{"compound": "orthorhombic Al4 As6 B3 Bi1", "space_group": "Imm2", "method": "DFT-HSE06", "average DOS within approximately ±0.4 eV of the Fermi level [states/eV per atom]": 0.081}
{"compound": "trigonal Ba1 O6 Pt1 Te1", "space_group": "P312", "method": "DD-RSH-CAM", "calculated smallest valence-to-conduction band gap at the same k-point [eV]": 5.423}